DFT results

Compound	Symmetry	Case	Functional	Remark	Substitutional energy [eV]
hexagonal MoWS<sub>4</sub>	P-6m2	iron at the molybdenum position (Fe<sub>Mo</sub>), +2% biaxial strain in the (0001) plane, 1/4 doping	GGA-PBEsol	doubtful: it includes the strain energy of another functional's geometry	2.92
trigonal Al<sub>3</sub>CuNi	P-3m1	lithium at the copper position (Li<sub>Cu</sub>), substituted fraction x = 1/6	LDA	doubtful: it includes the strain energy of another functional's geometry	0.65
chalcopyrite-type zinc tin antimonide	-	germanium at the antimony position (Ge<sub>Sb</sub>), substituted fraction x = 1/16	optB88-vdW	doubtful: it includes the strain energy of another functional's geometry	0.40
orthorhombic Ge<sub>3</sub>Si<sub>3</sub>N<sub>8</sub>	Imm2	aluminum at the silicon position (Al<sub>Si</sub>) (6-fold site), substituted fraction x = 1/6	GGA-PBE	-	0.93
InGaN2	P3m1	Zn substituting for In, 1 in 9	PET-OMat-S (machine-learned potential)	-	0.39
AlGaIn₂As₄	R3m	substitutional germanium on the gallium site (GeGa), 1 out of 4	MACE-MPA-0+D3(BJ) (machine-learned potential)	-	1.14
W3MoTe8	Pmm2	Bi substituting for Te (site 3 of 4), 1 in 16	r2SCAN+D3(BJ)	-	1.55
orthorhombic Ag<sub>5</sub>PS<sub>4</sub>Cl<sub>2</sub>	Amm2	arsenic at the sulfur position (As<sub>S</sub>) (4-fold site), substituted fraction x = 1/12	GGA-PBE	doubtful: it includes the strain energy of another functional's geometry	1.55
trigonal Pt<sub>3</sub>Se<sub>4</sub>Te<sub>2</sub>	P3m1	iodine at the tellurium position (I<sub>Te</sub>) (site 1 of 2), substituted fraction x = 1/8	PET-OMat-S (machine-learned potential)	doubtful: it includes the strain energy of another functional's geometry	0.73
trigonal GaIn<sub>2</sub>AsSb<sub>2</sub>	P3m1	selenium at the antimony position (Se<sub>Sb</sub>) (next to 1 Ga and 3 In), substituted fraction x = 1/12	GGA-PBEsol	doubtful	-0.57
orthorhombic Mo<sub>2</sub>WZrSi<sub>4</sub>	Pmm2	tantalum at the tungsten position (Ta<sub>W</sub>), substituted fraction x = 1/4	r2SCAN+SOC	doubtful: it includes the strain energy of another functional's geometry	-0.60
orthorhombic Ag<sub>2</sub>Sr	Imma	hafnium at the strontium position (Hf<sub>Sr</sub>), substituted fraction x = 1/8	optB88-vdW	doubtful: it includes the strain energy of another functional's geometry	2.66
orthorhombic ZnMgO<sub>2</sub>	Pmc2<sub>1</sub>	silver at the magnesium position (Ag<sub>Mg</sub>), substituted fraction x = 1/8	SevenNet-l3i5+D3(BJ) (machine-learned potential)	-	6.30
hexagonal AlNi<sub>4</sub>La	P-6m2	tin at the aluminum position (Sn<sub>Al</sub>), substituted fraction x = 1/6	r²SCAN	doubtful: it includes the strain energy of another functional's geometry	0.72
trigonal Al<sub>2</sub>Mo<sub>3</sub>Ti<sub>3</sub>C<sub>4</sub>	P3m1	tungsten at the molybdenum position (W<sub>Mo</sub>) (site 3 of 3), substituted fraction x = 1/12	LDA	doubtful: it includes the strain energy of another functional's geometry	0.20
hcp gold	-	substitutional cadmium (Cd<sub>Au</sub>), substituted fraction x = 1/36	GGA-PBEsol	-	-0.75
rhombohedral MoHfLi<sub>2</sub>O<sub>6</sub>	R3	tungsten at the molybdenum position (W<sub>Mo</sub>), substituted fraction x = 1/4	LDA	doubtful: it includes the strain energy of another functional's geometry	-1.12
tetragonal Ti<sub>2</sub>CN	P4/mmm	tungsten at the titanium position (W<sub>Ti</sub>) (next to 4 C and 2 N), substituted fraction x = 1/16	MACE-MPA-0 (machine-learned potential)	-	1.78
trigonal Sc<sub>4</sub>GeTe<sub>7</sub>	P-3m1	antimony at the tellurium position (Sb<sub>Te</sub>) (site 4 of 4), substituted fraction x = 1/21	rev-vdW-DF2	-	1.07
tetragonal SnSi<sub>4</sub>Ge<sub>5</sub>	I-4m2	aluminum at the silicon position (Al<sub>Si</sub>) (site 1 of 2), substituted fraction x = 1/12	GGA-PBE	-	0.08
AlBN2	P-4m2	Zn substituting for Al, 1 in 8	PET-OMat-S (machine-learned potential)	-	3.54
rock-salt titanium mononitride	-	oxygen at the nitrogen position (O<sub>N</sub>), substituted fraction x = 1/16	GGA-PBEsol	-	-1.61
ZrRuP	Pnma	As substituting for P, 1 in 8	TPSS	doubtful: it includes the strain energy of another functional's geometry	0.82
orthorhombic Al<sub>3</sub>NP<sub>2</sub>	C222	silicon at the nitrogen position (Si<sub>N</sub>), substituted fraction x = 1/4	GGA-PBEsol	-	3.18